Simulation summary

At the LAK on r2SCAN geometries level, an In atom (with a share of the trapped electrons; neighbours O at 2.09, 2.10, 2.21, 2.32 and 2.49 Å; nearest metal In at 2.89 Å; 4.07 Å from the defect) at interstitial H (charge -1; as a hydroxyl; nearest metals Zn at 2.6 Å, In at 2.7 Å, In at 3.0 Å, In at 3.1 Å and In at 3.1 Å) in amorphous In-Ga-Zn-O (In:Ga:Zn = 2:1:1) (remark: such values missed their lab check, which had only other elements; a learned potential made the glass; metals trap two of the electrons, and in HSE06 such forms are almost never as stable as charge +1; includes a lasting rearrangement of the glass) shows a quadrupole coupling C_Q of ¹¹⁵In of 267 MHz and a field-gradient asymmetry η of 0.58.

At the r2SCAN with semicore states level, an In atom (bonded to 6 O at 2.15 to 2.22 Å) in indium zinc oxide (amorphous, 2 In per 1 Zn) (defect-free, quenched sample 4) (remark: such values missed their lab check, which had only other elements; a learned potential made the glass) shows a quadrupole coupling C_Q of ¹¹⁵In of -120 MHz.

At the LAK on r2SCAN geometries level, an In atom (bonded to 5 O at 2.00 to 2.29 Å) in amorphous In-Ga-Zn-O (In:Ga:Zn = 4:1:1) (defect-free, quenched sample 6) (remark: such values missed their lab check, which had only other elements; a learned potential made the glass) shows a quadrupole coupling C_Q of ¹¹⁵In of -350 MHz.

According to r²SCAN, an In atom (bonded to 6 O; 3.63 Å from the defect) at an O vacancy holding one H (charge -1; as H on metal; the missing O was bonded to 1 In and 2 Ga; nearest metals Ga at 1.8 Å, Ga at 2.0 Å, In at 2.5 Å, Zn at 3.3 Å and Ga at 3.4 Å) in amorphous In-Ga-Zn-O (In:Ga:Zn = 1:4:1) (remark: such values missed their lab check, which had only other elements; a learned potential made the glass; it may ionize in a larger cell; metals trap two of the electrons, and in HSE06 such forms are almost never as stable as charge +1) has a quadrupole coupling C_Q of ¹¹⁵In of 156 MHz and a field-gradient asymmetry η of 0.40.

At the LAK on r2SCAN geometries level, an In atom (bonded to 6 O; 2.56 Å from the defect) at interstitial H (charge +1; as a hydroxyl; nearest metals In at 2.6 Å, In at 2.7 Å, In at 2.8 Å, In at 2.9 Å and In at 2.9 Å) in non-crystalline In2O3 (remark: such values missed their lab check, which had only other elements; a learned potential made the glass; the sign means little, as η is near 1) shows a quadrupole coupling C_Q of ¹¹⁵In of 142 MHz.

At the HSE06 on r2SCAN geometries level, an In atom (bonded to 6 O; 3.24 Å from the defect) at an O vacancy holding two H (charge +2; as one H on metal and a hydroxyl; the missing O was bonded to 3 Ga; nearest metals Ga at 1.8 Å, Ga at 2.1 Å, Ga at 2.1 Å, Ga at 3.1 Å and Ga at 3.6 Å) in amorphous In-Ga oxide (In:Ga = 1:5) (remark: such values missed their lab check, which had only other elements; a learned potential made the glass) shows a quadrupole coupling C_Q of ¹¹⁵In of -332 MHz.

According to LAK on r2SCAN geometries, an In atom (bonded to 6 O; 2.99 Å from the defect) at interstitial H (charge -1; as H on metal; nearest metals In at 1.9 Å, In at 2.0 Å, Zn at 2.5 Å, In at 3.0 Å and In at 3.6 Å) in amorphous In-Ga-Zn-O (In:Ga:Zn = 10:1:1) (remark: such values missed their lab check, which had only other elements; a learned potential made the glass; usually not the lowest form at this charge) has a quadrupole coupling C_Q of ¹¹⁵In of 236 MHz.

At the LAK on r2SCAN geometries level, an In atom (bonded to 5 O; 3.20 Å from the defect) at an O vacancy holding one H (charge +1; as H on metal; the missing O was bonded to 5 Zn; nearest metals Zn at 1.9 Å, Zn at 2.0 Å, Zn at 2.1 Å, Zn at 2.4 Å and Zn at 2.5 Å) in indium zinc oxide (amorphous, 1 In per 2 Zn) (remark: such values missed their lab check, which had only other elements; a learned potential made the glass) shows a quadrupole coupling C_Q of ¹¹⁵In of -162 MHz.

At the LAK on r2SCAN geometries level, an In atom (bonded to 6 O; 3.28 Å from the defect) at interstitial H (charge +1; as a hydroxyl; nearest metals Zn at 2.4 Å, In at 2.6 Å, In at 2.7 Å, Zn at 2.9 Å and Zn at 3.0 Å) in amorphous In-Ga-Zn-O (In:Ga:Zn = 1:1:2) (remark: such values missed their lab check, which had only other elements; a learned potential made the glass) shows a quadrupole coupling C_Q of ¹¹⁵In of -162 MHz.

At the LAK on r2SCAN geometries level, an In atom (bonded to 5 O at 2.04 to 2.26 Å) (the lower in coupling of 2 such) in indium gallium oxide (amorphous, 1 In per 1 Ga) (defect-free, quenched sample 6) (remark: such values missed their lab check, which had only other elements; a learned potential made the glass) shows a quadrupole coupling C_Q of ¹¹⁵In of -186 MHz.

According to LAK on r2SCAN geometries, an In atom (with a share of the trapped electrons; neighbours O at 2.06, 2.22, 2.22 and 2.25 Å; nearest metal In at 2.84 Å; 2.06 Å from the defect) at an O vacancy with one H 2.9 Å away (charge -1; as H on metal; the missing O was bonded to 2 Ga and 1 Zn; the metals nearest to the vacant site are In at 2.1 Å, In at 2.1 Å, Zn at 2.2 Å, Zn at 3.3 Å and Ga at 3.4 Å) in amorphous In-Ga-Zn-O (In:Ga:Zn = 2:1:2) (remark: such values missed their lab check, which had only other elements; a learned potential made the glass; it may ionize in a larger cell; metals trap two of the electrons, and in HSE06 such forms are almost never as stable as charge +1; includes a lasting rearrangement of the glass) has a quadrupole coupling C_Q of ¹¹⁵In of -201 MHz and a field-gradient asymmetry η of 0.41.

At the r²SCAN level, an In atom (bonded to 5 O; 3.00 Å from the defect) at interstitial H (charge +1; as a hydroxyl; nearest metals In at 2.7 Å, In at 2.8 Å, In at 3.0 Å, Ga at 3.2 Å and Ga at 3.3 Å) in low-density a-InGaZnO4 (ρ = 5.53 g/cm³) (remark: such values missed their lab check, which had only other elements; a learned potential made the glass; includes a lasting rearrangement of the glass) shows a quadrupole coupling C_Q of ¹¹⁵In of 272 MHz and a field-gradient asymmetry η of 0.27.

At the HSE06 on r2SCAN geometries level, an In atom (bonded to 5 O; to 6 O without the defect; 2.72 Å from the defect) at two interstitial H from a split H2 (charge 0; as one H on metal and a hydroxyl; the metals nearest to either H are In at 1.8 Å, Ga at 2.6 Å, In at 2.7 Å, In at 2.7 Å and In at 2.8 Å) in indium gallium oxide (amorphous, 2 In per 1 Ga) (remark: such values missed their lab check, which had only other elements; a learned potential made the glass) shows a quadrupole coupling C_Q of ¹¹⁵In of -343 MHz.

According to LAK on r2SCAN geometries, an In atom (bonded to 5 O; 3.97 Å from the defect) at interstitial H (charge +1; as a hydroxyl; nearest metals Ga at 2.6 Å, Ga at 2.6 Å, Ga at 2.7 Å, Ga at 3.1 Å and In at 3.3 Å) in indium gallium oxide (amorphous, 1 In per 2 Ga) (remark: such values missed their lab check, which had only other elements; a learned potential made the glass; includes a lasting rearrangement of the glass) has a quadrupole coupling C_Q of ¹¹⁵In of 194 MHz.

According to r²SCAN, an In atom (bonded to 4 O; to 5 O without the defect; 2.51 Å from the defect) at an O vacancy (charge +2; the missing O was bonded to 4 In; nearest metals In at 1.7 Å, In at 2.5 Å, In at 2.7 Å, In at 2.7 Å and Zn at 3.5 Å) in indium zinc oxide (amorphous, 1 In per 1 Zn) (remark: such values missed their lab check, which had only other elements; a learned potential made the glass; the structure isn't a minimum in HSE06; the sign means little, as η is near 1) has a quadrupole coupling C_Q of ¹¹⁵In of -159 MHz and a field-gradient asymmetry η of 0.99.

According to LAK on r2SCAN geometries, an In atom (bonded to 5 O; 3.14 Å from the defect) at interstitial H (charge +1; as a hydroxyl; nearest metals Ga at 2.5 Å, In at 2.7 Å, Zn at 2.8 Å, Ga at 3.1 Å and In at 3.1 Å) in amorphous In-Ga-Zn oxide (In:Ga:Zn = 3:2:1) (remark: such values missed their lab check, which had only other elements; a learned potential made the glass; includes a lasting rearrangement of the glass) has a quadrupole coupling C_Q of ¹¹⁵In of 264 MHz.